## Eu$_{2}$Co$_{2}$In [No. 127]
PBE+U results
lattice constant a: 7.166 Å
lattice constant c: 4.522 Å

## GeSb$_{2}$Te$_{4}$ [No. 119]
DFT (PBEsol) results
volume: 30.7 Å³ per atom

## D019 Ti$_{3}$In [No. 194]
DFT (PBEsol) results
formation energy: -0.18 eV per atom

## GaAlN2 [Cm]
optB88-vdW results
theoretical band gap: 3.06 eV